formula & space group & method & result \\
\hline
ScZrCo2Al & Imm2 & r²SCAN & mean Sc Bader volume 10.9 Å^3; mean Zr Bader volume 15.3 Å^3; mean Co Bader volume 20.4 Å^3; mean Al Bader volume 12.7 Å^3 \\
NaAgS5 & P2/c & r2SCAN+rVV10 & mean Na Bader volume 9.5 Å^3; mean Ag Bader volume 22.3 Å^3; mean S Bader volume 26.1 Å^3 \\